Within PBE+rVV10L, ordered Cd₀.₅Zn₀.₅Te (R3m) (+1% biaxial strain in the (0001) plane) is found to have an average electron effective mass of 0.06 m0.
B₄N₃P (Pmm2) was studied in r²SCAN, where its average electron effective mass equals 0.60 m0.
ordered Mg₀.₅Zn₀.₅Si₀.₅Ge₀.₅O₃ (R3) (-0.5% uniaxial strain along [0001]) was studied in GGA-PBE, where its average electron effective mass equals 0.33 m0.
ordered CsPbBr₁.₅I₁.₅ (Pmm2) was studied in GGA-PBE, where its average electron effective mass equals 0.26 m0.
Within DFT-LDA, ordered In₀.₄Ga₀.₂Al₀.₄N (R3m) is found to have an average electron effective mass of 0.15 m0.
Within PBE+D3(BJ)+U, ordered Mg₀.₈₇₅Zn₀.₁₂₅Se₀.₇₅Te₀.₂₅ (Amm2) is found to have an average electron effective mass of 0.19 m0.
Within GGA-PBE, Hf2N2O (Cc) (remark: doubtful) is found to have an average electron effective mass of 1.01 m0.
Within GGA-PBE, C₂CsLuO₆ (C2/c) (+2% uniaxial strain along [100], other dimensions held) is found to have an average electron effective mass of 1.02 m0.
Within LAK, TaNbO5 (P2/m) (remark: doubtful) is found to have an average electron effective mass of 0.75 m0.
Within GGA-PBE, AlGa₅N₆ (R3) is found to have an average electron effective mass of 0.19 m0.
RbAlSiO4 (P63) (on the lattice of KAlSiO4) was studied in mBJ, where its average electron effective mass equals 0.53 m0.
Within PBE+rVV10L, ordered Ba₀.₅Sr₀.₅HfO₃ (Pmm2) is found to have an average electron effective mass of 0.48 m0.
Within GGA-PBEsol, tetragonal PbTiO3 (P4mm) (+2% biaxial strain in the (001) plane, other dimensions held) (remark: doubtful) is found to have an average electron effective mass of 0.84 m0.
Within GGA-PBEsol, monoclinic BiO₃Sr (+4.5% biaxial strain in the (001) plane) (remark: doubtful: the gap is so narrow that the bands may be inverted) is found to have an average electron effective mass of 0.41 m0.
ordered Mg₀.₄Hg₀.₆Se₀.₂Te₀.₈ (Imm2) was studied in r²SCAN, where its average electron effective mass equals 0.07 m0.
Ga₃InN₆Sc₂ (Pm) was studied in GGA-PBEsol, where its average electron effective mass equals 0.22 m0.
Au₈O₃S (P4̄2m) (-0.8% biaxial strain in the (001) plane) was studied in PW91, where its average electron effective mass equals 0.61 m0.
Within GGA-PBE, tetragonal BaO₃Ti (remark: doubtful) is found to have an average electron effective mass of 0.66 m0. Experimentally, it has an electron mass of 6.5 m_e.
Within r²SCAN+D3(BJ), AlGa₂N₆Sc₃ (Cm) (at 12 GPa) is found to have an average electron effective mass of 0.71 m0.
O₂Si (C222₁) (-4.5% biaxial strain in the (100) plane, other dimensions held) was studied in GLLB-SC, where its average electron effective mass equals 0.57 m0. As measured, O2Si (amorphous) has an electron mass of 0.5 m_e (film, tunnelling effective mass, thermally grown thin oxide, Fowler-Nordheim tunnelling).
Al₂Ga₄P₃Sb₃ (P4̄m2) was studied in GGA-PBE (remark: doubtful: the gap is so narrow that the bands may be inverted), where its average electron effective mass equals 0.05 m0.
Cd₂O₇P₂ (C2/m) was studied in PW91, where its average electron effective mass equals 0.40 m0.
S₂W (P6₃/mmc) (-1.2% uniaxial strain along [11-20]) was studied in PBE+D3(BJ) (remark: doubtful), where its average electron effective mass equals 0.49 m0.
Within PBE+D3(BJ), ordered WSe₁.₅Te₀.₅ (Imm2) (-0.5% biaxial strain in the (010) plane) (remark: doubtful) is found to have an average electron effective mass of 0.42 m0.